{"compound": "beta-trisilicon tetranitride", "system": "B_Si, total magnetic moment 1 μB for q = 0 and 0 μB for q = -1", "method": "r²SCAN", "remark": "such energies were too low in their lab check", "E_em for electron capture at q = 0 (vertical, if radiative) [eV]": 3.90, "optical ionization energy (vertical) for hole detrapping from charge 0 [eV]": 1.08}
{"compound": "gaseous CH2F2", "system": "name: difluoromethane", "method": "binary-encounter-Bethe (BEB) theory on Hartree-Fock orbitals with an ωB97M-V threshold", "remark": "not checked against measurements; its ionization threshold is unsure", "k_iz (Maxwellian, T_e = 2 eV) [m³/s]": 1.3e-17, "k_iz (Maxwellian, T_e = 3 eV) [m³/s]": 1.9e-16, "k_iz (Maxwellian, T_e = 5 eV) [m³/s]": 2.1e-15, "k_iz (Maxwellian, T_e = 10 eV) [m³/s]": 1.7e-14}
{"compound": "niobium substituted on the hafnium site at the 180° domain wall on (100) in ferroelectric Pca2_1 HfO2", "system": "tetragonal order retained and polar layers in registry across the DW, defect charge +1, site (0, 0, 0) of the nonpolar reference cell, 1 defect/51 Å² of DW, DW propagation by intra-tetrahedral O displacement", "method": "r2SCAN on r2SCAN+rVV10 geometries", "remark": "not checked against measurements; the fixed cell favours places midway through a step; depends on the cell's width; uncorrected for its images' field, which can attract the wall", "easier-direction activation barrier for a domain-wall step across the defect [eV]": 0.543, "energy barrier for the DW to step through the point defect, hard direction of motion [eV]": 0.545, "highest overall energy barrier for domain-wall motion past the defect in the easier direction [eV]": 0.543, "ΔE_barrier for the DW to pass the defect, overall, harder direction [eV]": 0.545}
{"compound": "gaseous tris(acetylacetonato)indium (In(acac)3)", "system": "C atom (bonded to O and 2 C; one of 6 alike), isolated, in vacuum", "method": "PBEsol ΔSCF on r2SCAN+rVV10 geometries", "remark": "its lab check passed, but lacked some of these elements", "C 1s XPS binding energy on the vacuum scale with single-line experimental calibration [eV]": 292.20, "ΔBE(C 1s) vs. gas-phase CH4 (reference C bonded to 4 H) [eV]": 1.36}
{"compound": "reaction Ru(PhEt)(chd)* → Ru(chd)* + PhEt* on Ru(10-15)", "system": "PhEt: ethylbenzene, chd: 1,3-cyclohexadiene", "method": "r2SCAN+rVV10//rev-vdW-DF2", "remark": "this method puts whole depositions too far uphill; a bond is so stretched that an adsorbate may be little more than its pieces", "reaction energy with each species adsorbed separately [eV]": -0.73}
{"compound": "ZrO2", "space_group": "Pca21", "system": "interstitial Cr", "method": "DD-RSH-CAM", "remark": "this charge state isn't settled", "closest chromium–oxygen distance, charge state +6 [angstrom]": 1.81, "closest chromium–oxygen distance, charge state +4 [angstrom]": 1.80, "closest chromium–oxygen distance, charge state +3 [angstrom]": 1.90, "closest chromium–oxygen distance, charge state +2 [angstrom]": 1.92, "closest chromium–oxygen distance, charge state +1 [angstrom]": 1.94, "closest chromium–oxygen distance, charge state 0 [angstrom]": 1.94}
{"compound": "gaseous TiBr4", "system": "name: titanium tetrabromide", "method": "ωB97M-V//ωB97X-D3(BJ)", "Ti 3d weight in the excess-electron MO of the relaxed anion [%]": 73, "Br 4p weight in the excess-electron MO of the relaxed anion [%]": 20, "added-electron orbital character not attributable to occupied free-atom shells (geometry-optimized anion) [%]": 7, "root-mean-square (RMS) radius of the orbital occupied by the extra electron in the geometry-optimized anion [angstrom]": 1.4}
{"compound": "SiHF⁻(g) → SiF(g) + H⁻(g)", "method": "ωB97M-V//ωB97X-D3(BJ)", "remark": "not checked against measurements", "dissociation energy (T = 0 K) [eV]": 3.04}